Simulation summary

PBEsol ΔSCF on r2SCAN geometries gives an added N atom (bonded to 2 Si at 1.64 to 1.67 Å and 1 Ti at 1.98 Å; 1.9 Å into the amorphous SiO2 from the electrode's outer plane) at N on O's site (1.9 Å into the amorphous SiO2 from the electrode's outer plane) in a stack of amorphous SiO2 between TiN(001) electrodes with 1.7 more O per nm² (remark: atoms' shifts narrowly missed their lab check; one small model of the interface) a N 1s BE (vs. E<sub>F</sub>, calibrated to one measured line) of 396.36 eV, a N 1s BE shift vs. the mean BE inside the defect-free electrode of -1.08 eV, a N 1s ΔBE (initial-state part, ref. mean BE inside the electrode without the defect) of -2.10 eV and a final-state contribution to the N 1s core-level shift relative to the mean line inside the electrode without the defect of 1.02 eV.
r2SCAN+rVV10 gives non-polar orthorhombic (Pbcn) HfO2 with La on 12.5% of the cation sites and compensating vacancies on 3.12% of the O sites, with the dopants filling adjacent cation planes in turn, normal to the polar phase's b axis (fully relaxed Hf<sub>28</sub>La<sub>4</sub>O<sub>62</sub> supercell) (remark: not checked against measurements) a total energy relative to the ferroelectric orthorhombic phase (Pca21) of 59.9 meV per formula unit.
r2SCAN+rVV10 predicts that the reaction W-O + H2O → W-OH + H-O of one molecule with one W-O bond in WO<sub>3</sub> in the amorphous state (attack on W bonded to 6 O, cleaving one typical 1.83 Å bond to O that bridges 2 W at 112°) (remark: barely checked against measurements; a learned potential made the glass; its cells are open ones, with large voids; probably about 0.2 eV too low, to judge by coupled cluster on molecules; the search is unsure in glasses with a metal; the attacked bond doesn't fully break) has a barrier height ΔE‡ relative to the infinitely separated molecule and glass of 0.40 eV.
rev-vdW-DF2 predicts that the band of the symmetric C-H stretch of CH3 bonded to N (6 modes per cell) at the reacting site after the step Zn-O-H* + Hf(NMe2)4 → Zn-O-Hf(NMe2)3* + HNMe2 (earlier: ZnMe2 binds at O-H and loses Me as CH4, then H2O replaces the grafted group's Me with OH, releasing CH4) on α-cristobalite SiO<sub>2</sub>(101) with a single-silanol density of 4.9 nm⁻² (cell area 1.6 nm²) (remark: the product may have lower forms) has a mean bond distance of the stretching bonds of 1.109 Å.
r2SCAN+rVV10 on rev-vdW-DF2 geometries predicts that an ordered monolayer of the alcohol C10H5F17O (R-OH → RO* + H*, R = 1H,1H,2H,2H-perfluorodecyl, H* on a surface anion) on bare rutile GeO2(110) (3.74 molecules per nm², 2 per cell) (remark: not checked against measurements; sensitive to the slab's thickness; protons moved, so the layer isn't quite the equation's product) has a ΔE<sub>rxn</sub> per molecule (vs uncoated surface + gas, negative if favourable) of -2.42 eV.
r2SCAN+rVV10 predicts that the etch step (*Si)(*SiH)2SiH + NF2(g) → (*Si)(*SiH)2Si• + NHF2(g) (NF2• taking H) on H-terminated Si(110) (one H per surface Si atom) (1.25 nm² surface cell) has a N-H distance at the transition state (a bond that the reaction forms) of 1.37 Å, a scissile Si–H bond length in the transition structure of 1.70 Å and a lower limit of the transition-state imaginary vibrational frequency of 1290 cm⁻¹.
transition-state theory on r2SCAN+rVV10 gives the reaction Si-O + H2 → Si-H + H-O of one molecule with one Si-O bond in amorphous Si4O5N2 (at one 1.69 Å bond picked for a low transition state, with the attacked Si bonded to 3 N and 1 O, and the leaving O to 2 Si at an angle of 94° to the bond) (remark: not checked against measurements; a learned potential made the glass; other bonds change too; no tunnelling or back reaction) a log10 prefactor (s⁻¹, incl. ZPE term, 900 °C) of 10.9.
LC-ωPBE-D3(BJ)/SMD//B3LYP-D4 predicts that peracetic acid-mediated oxidation of the Si–H bond of SiH(GeH<sub>3</sub>)(OH)-H (a molecular model of SiGe) in water (multistep oxidation in 1 M etchant with 3 extra explicit solvent waters) (remark: this method missed its lab check) has an activation free energy at 25 °C (largest rise from the reactants or any earlier minimum) of 123.4 kJ mol⁻¹ and a log10(k<sub>Eyring</sub>/s⁻¹) per bond at 25 °C with 1 mol/L etchant of -8.8.
LAK with a full core hole on r2SCAN geometries gives an O atom (neighbours In at 2.06 Å (which has 4 O), In at 2.21 Å (6 O), In at 2.24 Å (5 O), In at 2.25 Å (6 O); 2.52 Å from the defect) at an O vacancy (charge +2; the missing O was bonded to 3 In and 1 Zn; nearest metals Zn at 2.2 Å, In at 2.4 Å, In at 2.5 Å, In at 2.6 Å and In at 3.0 Å) in amorphous oxide with a metal composition of In:Ga:Zn = 5:1:3 (smeared by 1 eV, energy axis anchored to the peak position measured for ZnO) (remark: such values missed their lab check; a learned potential made the glass) a photon energy at which the O K-edge absorption cross section first reaches 0.25 Mb of 531.27 eV, a normalized first moment of the O K-edge XAS spectrum over 528–548 eV of 538.42 eV, an oxygen K-edge absorption peak energy (1st of 4 peaks) of 533.1 eV, an O K-edge XAS peak position (peak 2 of 4) of 537.6 eV, an O K-edge absorption peak energy (3rd of 4 peaks) of 540.6 eV and a location of the 4th of 4 maxima in the O K-edge absorption cross-section of 546.5 eV.
ωB97M-V//r2SCAN+rVV10 gives EtOH adsorbed on fluorinated α-Al2O3(1-102), with 8.2 terminal F and 8.2 bridging F per nm² (non-dissociative adsorption, θ = 0.82 nm⁻²) (remark: not checked against measurements; the surface is metastable, as it has a lower form; a bond of the surface opens) a binding energy to the surface (negative if bound) of -2.33 eV.
r2SCAN + harmonic transition-state theory predicts that a Si dangling bond (backed by three Si, a centre of the Pb family) near the interface of SiO2 on Si(001) (model 3) (0.9 Å into the Si from interface 1, total charge 0, reaction: Si-H + H2O → Si-OH + H2) (remark: one path at one site in one model; only H's modes are counted; no tunnelling; not checked against measurements) has a H/D KIE for the reverse step at 125 °C of 2.2 and a H/D KIE for the reverse step at 400 °C of 2.1.
r²SCAN predicts that interstitial Li in amorphous TiSi (largest-void insertion with ionic relaxation, mean of the per-site values) (remark: not checked against measurements; a learned potential made the glass) has a solution energy relative to bulk Li of 0.49 eV.
rev-vdW-DF2 predicts that Si<sub>3</sub>H<sub>8</sub> on Si-terminated CoSi<sub>2</sub>(111) with 1.3 iPr-amd nm⁻² preadsorbed (1.49 nm² cell, iPr-amd: N,N'-diisopropylacetamidinate) has a total net Bader charge summed over the adsorbate atoms of 0.01 e, a change in work function due to adsorption of 0.13 eV and a harmonic ν<sub>max</sub> of the adsorbate of 2160 cm⁻¹.
DD-PBE0 on HSE06 geometries predicts that an Y–Y defect pair (YAl–YAl) in w-AlN (charge -1, spin 1/2, about Cs symmetry, nucleus: Al with 4 N at 1.86 to 1.94 Å, 3.08 Å from the atom with the most spin) (remark: the sign means little, as η is near 1) has a ²⁷Al C<sub>Q</sub> of -4.24 MHz.
r²SCAN predicts that GaP (F-43m) with C replacing 1.56% of the Ga atoms (3.9×10²⁰ cm⁻³) (non-SOC calculation, ordered array of neutral impurities, host at its undoped r2SCAN lattice constants) (remark: not checked against measurements) has a computed energy gap of the pure host crystal of 1.851 eV.
PBE0-D3(BJ) on r2SCAN+rVV10 geometries gives the reaction Si-OH + HBr → Si-Br + H2O of one molecule with one Si-OH bond in amorphous SiO<sub>2</sub> network averaging 1/6 OH group per Si atom (model stoichiometry Si<sub>36</sub>O<sub>75</sub>H<sub>6</sub>) (attack at Si in 4-fold O coordination, leaving O attached to 1 H and 1 Si with a bond angle of 124°, at one 1.62 Å bond selected for a low-energy TS) (remark: the glass is a bond-switching model) a computed Γ-point band gap of the cell before the molecule is introduced of 8.32 eV, a computed Γ-point electronic gap of the cell in the initial state (molecule in place, not yet reacted) of 7.66 eV, a computed band gap E<sub>g</sub> at Γ for the transition structure of 6.45 eV and a computed Γ-point band gap of the product supercell of 7.67 eV.
r²SCAN gives a Zn atom (neighbours O at 1.82, 1.90 and 1.93 Å; nearest metal In at 3.02 Å; 2.03 Å from the defect) at an O vacancy (charge +2; the missing O was bonded to 1 In and 2 Zn; nearest metals Zn at 2.0 Å, In at 2.1 Å, Zn at 2.4 Å, Zn at 3.4 Å and Zn at 3.4 Å) in a-InZnO (In:Zn = 1:1) (remark: such values missed their lab check; a learned potential made the glass; includes a lasting rearrangement of the glass) a ⁶⁷Zn quadrupolar coupling constant C_Q of 55.2 MHz and an EFG asymmetry parameter η of 0.49.
RPBE//rev-vdW-DF2 predicts that the transfer of the cyclic ligand from Ni(cyclo[C(CHCH<sub>3</sub>)CHCHCHCH])* to the Al-terminated NiAl(100) surface, leaving a bare Ni adatom (remark: the saddle is mainly another motion than the bond's breaking) has an intrinsic activation energy of the surface step, from the adsorbed reactant of 0.55 eV.
ωB97M-V/SMD//B3LYP-D4 gives Si(SiH<sub>3</sub>)<sub>2</sub>F-SiH<sub>3</sub> + OH⁻ + N(CH<sub>3</sub>)<sub>4</sub>⁺ (aqueous Si–Si cleavage, Si cluster model) (associative mechanism, 3 additional explicit waters, preformed etchant complex at 1 mol/L) (remark: this method missed its lab check; a structure keeps a stray imaginary mode) a TS1 electronic energy relative to infinitely separated reactants (Si-O bond forming, H transferring) of -45.9 kJ mol⁻¹.
RPBE//rev-vdW-DF2 gives AlCl3 adsorbed on Al/Rh-terminated RhAl(110) precovered with 15.8 Al per nm² (1.01 nm² cell) (remark: the same calculation in rev-vdW-DF2 missed its lab check on clean surfaces; the surface itself rearranges) a ΔE<sub>ads</sub> (negative for stable adsorption) of -1.11 eV.
LAK gives C_O in the TiN(001)/m-HfO<sub>2</sub>(010)/TiN(001) stack with 3.7 excess O per nm² (interface #1, 9.9 Å from the electrode's outermost atomic layer, in the monoclinic phase of HfO<sub>2</sub>, CN = 3 (Hf), 9.4×10¹³/cm²) (remark: one site in one model) a defect charge state q at the Fermi level of the electrode of -1 e, a number of electrons transferred from the defect to the electrode (Bader) of -0.45 and a Q<sub>Bader</sub>(C) of -1.54 e.
ωB97X-D3(BJ) gives the gas-phase ligand exchange Cu(dmap)2 + AlH(CH3)2 → CuH(dmap) + Al(dmap)(CH3)2 (dmap: 1-dimethylamino-2-propoxide) a transition-state entropy at 298 K and 1 bar (relative to the separated reactants, doublet path, step 2 of 2) of -196.1 J/(mol K) and a zero-point contribution to the transition-state enthalpy (relative to the separated reactants, doublet path, step 2 of 2) of 7.6 kJ/mol.
LDA predicts that an antiparallel bilayer of MgCl2 on PtS2 in AbC AcB stacking (sites lettered from the bottom, anions in capitals, strained to a common lattice) (remark: not checked against measurements) has a vertical distance between the nearest atomic planes of adjacent layers of 2.926 Å, a ΔV (top vacuum − bottom vacuum) of 249.3 mV, a rigid-layer shear (C) mode frequency of 20.9 cm⁻¹ and a rigid-layer breathing mode frequency of 35.3 cm⁻¹.
HSE06 ΔSCF on r2SCAN geometries gives the O atom (of those within 4 Å) whose 1s level changes most at an O vacancy (charge 0) in a-InGaO (In:Ga = 1:5) (remark: not checked against measurements; a learned potential made the glass; some sites include a lasting rearrangement of the glass) a chemical shift of the O 1s binding energy with respect to its average in the defect-free film, averaged over the 11 O atoms bound to 1 In and 2 Ga of -0.23 eV.
r2SCAN ΔSCF predicts that a N–Si defect pair (NGe–SiGe) in diamond-cubic Ge (at the measured lattice, charge +1, atom: Si with 1 N at 1.91 Å and 3 Ge at 2.47 Å, part of the defect) (remark: such values missed their lab check; one k-point can split like atoms by about 0.3 eV; the frozen core may make Si's shifts 10 to 20% too large; less sure, as charge may have moved towards the hole) has a Si 2p binding energy minus that of silicon substituting for germanium in charge state 0 of 1.04 eV and a final-state screening term in ΔE<sub>B</sub>(Si 2p) relative to Si_Ge(q = 0) of 0.03 eV.
r2SCAN+rVV10 predicts that the band of the bend of OH bonded to two Hf (the 2nd highest in wavenumber of 3 such; one mode per cell) at the reacting site after the step N-H* + HfCl4 → N-HfCl3* + HCl on aminated monoclinic-phase HfO<sub>2</sub>(001) surface with 3.8 nm⁻² bridging NH<sub>2</sub> plus 3.8 nm⁻² bridging OH (cell area 1.1 nm²) (remark: not checked against measurements; the product may have lower forms) has an I<sub>IR</sub> per cell (E ⊥ surface) of 0.2 km/mol.
r²SCAN predicts that Fe diffusion via vacancies in ZrSi<sub>2</sub> [Cmcm, No. 63] (on Zr's site, paired with a Zr vacancy, axes c < a < b) (remark: not checked against measurements; activation energies built on it missed their lab check) has a diffusion barrier along [100] of 3.37 eV, an upper bound on the migration barrier within the (010) plane of 3.49 eV, an upper bound on the 3D migration barrier of 5.13 eV and an E<sub>saddle</sub>,max (solute hops) − E<sub>min</sub> (solute–vacancy pair) of 1.99 eV.
PBEsol on r2SCAN+rVV10 geometries gives an isolated slab with 6 metal-atom layers built from bulk P42/nmc ZrO<sub>2</sub> in the (101) orientation (indices referred to a 3.6 × 3.6 × 5.2 Å cell, clean surfaces, 1 Zn substituting for Zr and 1 O vacancy per 45 Å² surface cell, dopants in the second cation layer from the surface) (remark: the same calculation in r2SCAN+rVV10 missed its lab check; the doped film is only metastable with the dopants in the middle; includes a rearrangement of a face with the dopants in the middle) an E<sub>seg</sub> relative to the middle of the film (negative means favorable) of -1.047 eV per Zn.
rev-vdW-DF2 predicts that the reaction Ru(hfac)2(CO)2(g) + 7/9 (CH3)3CNH2(g) → Ru(s) + 4 CF3CHO(g) + 13/9 CH3CCH(g) + 7/9 HCN(g) + 2 CO(g) (hfac: hexafluoroacetylacetonate) (remark: this method missed its lab check, putting depositions too far uphill) has an electronic contribution to the reaction energy of 9.07 eV, a Gibbs free energy of reaction at 200 °C and 1 bar partial pressure of each gas of 2.79 eV, a Gibbs free energy of reaction at 300 °C and 1 bar partial pressure of each gas of 1.62 eV and a Gibbs free energy of reaction at 400 °C and 1 bar partial pressure of each gas of 0.46 eV.
r²SCAN gives an In atom (bonded to 5 O; to 6 O without the defect; 2.60 Å from the defect) at interstitial H (charge -1; as a hydroxyl; nearest metals Zn at 2.4 Å, Ga at 2.5 Å, In at 2.6 Å, Zn at 2.7 Å and Zn at 2.7 Å) in amorphous oxide with a metal composition of In:Ga:Zn = 1:4:1 (remark: not checked against measurements; a learned potential made the glass; it may ionize in a larger cell; metals trap two of the electrons, and in HSE06 such forms are almost never as stable as charge +1; without the cell's charged background, about 0.2 eV higher per unit of positive charge; with the core hole its sign may differ) an initial-state In 1s core-level binding energy shift relative to the In average in the defect-free film of -0.16 eV and a change in the atom's initial-state In 1s binding energy on introducing the defect of -0.44 eV.
r2SCAN+rVV10 gives a wurtzite Ga<sub>0.67</sub>Sc<sub>0.33</sub>N(0001) film sandwiched between Ni-terminated NiAl(001) electrodes under short-circuit conditions (t = 8 cation planes, ordered alloy with the scarcer cation in zigzag chains, NiAl (CsCl structure) with in-plane lattice set to the film's, abrupt interfaces, single ferroelectric domain, plane index counted from the interface P is directed away from) (remark: not checked against measurements) a plane-resolved DOS at E = E<sub>F</sub> in cation plane no. 7 of 0.019 per eV per cation and a plane-resolved DOS at E = E<sub>F</sub> in cation plane no. 8 of 0.042 per eV per cation.
transition-state theory on HSE06//r2SCAN+rVV10 with r2SCAN+rVV10's prefactor gives a lone Mn adatom on an octahedrally coordinated (1T) HfSe<sub>2</sub> monolayer (remark: the same calculation in r2SCAN+rVV10 missed its lab check on barriers; the program warned about an electronic state; may depend on the cell and k-mesh) a per-path rate constant for hopping in the lowest-barrier direction at 25 °C of 34000 s⁻¹, a per-path rate constant for hopping in the lowest-barrier direction at 100 °C of 1.4e+06 s⁻¹, a per-path rate constant for hopping in the lowest-barrier direction at 250 °C of 9.8e+07 s⁻¹ and a per-path rate constant for hopping in the lowest-barrier direction at 400 °C of 1e+09 s⁻¹.